First-principles data

BaScIn2O6 (R-3, rhombohedral)
functional: SCAN
remark: doubtful: it includes the strain energy of another functional's geometry
formation energy from the elements: -2.3 eV atom⁻¹

C4H12I6O4Ta2 (P-1, triclinic)
functional: rVV10
formation energy from the elements: -0.8 eV atom⁻¹

La3BiSe2 (P-3m1, trigonal)
functional: vdW-DF2
formation energy from the elements: -1.7 eV atom⁻¹

La2Hf2O7 (P2_1, monoclinic)
functional: DFT-PBEsol
remark: doubtful: two programs disagree under PBEsol
formation energy from the elements: -3.6 eV atom⁻¹

ordered InTe0.5Se0.5 (Ima2, orthorhombic)
functional: TM
remark: doubtful: it includes the strain energy of another functional's geometry
formation energy from the elements: -0.4 eV atom⁻¹

alpha-B2O3
functional: MACE-MPA-0+D3(BJ) (machine-learned potential)
formation energy from the elements: -2.6 eV atom⁻¹
experiment: formation enthalpy = -1272.8 kJ/mol (α (hexagonal), single crystal)

Y2MnNi4As3 (P-4m2, tetragonal)
functional: SevenNet-l3i5 (machine-learned potential)
formation energy from the elements: -0.7 eV atom⁻¹

AgAu4AlSn2 (Pmm2)
functional: SG4
formation energy from the elements: -0.1 eV atom⁻¹

TiTcPdAl (F-43m, cubic)
functional: RPA@r2SCAN
formation energy from the elements: -0.7 eV atom⁻¹

Ni4InSn2Sb (I4/mmm, tetragonal)
functional: DFT (r2SCAN)
formation energy from the elements: 0.2 eV atom⁻¹

Ru2RhNi2Ti5 (R-3m, rhombohedral)
functional: SevenNet-l3i5 (machine-learned potential)
formation energy from the elements: -0.6 eV atom⁻¹

NbSn2S6 (R-3, rhombohedral)
functional: HSE06+D3(BJ)
formation energy from the elements: -0.7 eV atom⁻¹

SrCaZr2O6 (P4/mmm, tetragonal)
functional: DFT-PBEsol
formation energy from the elements: -3.3 eV atom⁻¹

Co2BiO6 (P-31m, trigonal)
functional: DFT (LDA)
remark: doubtful: it includes the strain energy of another functional's geometry
formation energy from the elements: -1.4 eV atom⁻¹

ordered Sb2Se0.5Te2.5 (Imm2, orthorhombic)
functional: SevenNet-l3i5 (machine-learned potential)
formation energy from the elements: 0.0 eV atom⁻¹

ordered In0.2Sc0.8N (R-3m, rhombohedral)
functional: DFT (LDA)
remark: doubtful: it includes the strain energy of another functional's geometry
formation energy from the elements: -1.8 eV atom⁻¹

SrRhO6Br (P312, trigonal)
functional: RPA@r2SCAN
formation energy from the elements: -0.8 eV atom⁻¹

TaAg3 (Fm-3m, cubic)
functional: r2SCAN+SOC
formation energy from the elements: 0.5 eV atom⁻¹

FeAsP (P2/m, monoclinic)
functional: SevenNet-l3i5 (machine-learned potential)
formation energy from the elements: -0.4 eV atom⁻¹

VMo2PtSe8 (P2/m)
functional: SOGGA
remark: doubtful: it includes the strain energy of another functional's geometry
formation energy from the elements: -0.4 eV atom⁻¹

TiNb2Sn (P42/mmc)
functional: DFT (r2SCAN)
formation energy from the elements: -0.2 eV atom⁻¹

MnCN2 (P6_3/mmc, hexagonal)
functional: RPA@PBEsol
remark: not the ground state; doubtful: it includes the strain energy of another functional's geometry
formation energy from the elements: -0.1 eV atom⁻¹

TaNbCN (Cm, monoclinic)
functional: MS-PBEl
remark: doubtful: it includes the strain energy of another functional's geometry
formation energy from the elements: -0.7 eV atom⁻¹

Ca3SnNb2O9 (P-3m1, trigonal)
functional: DFT-PBEsol
formation energy from the elements: -2.6 eV atom⁻¹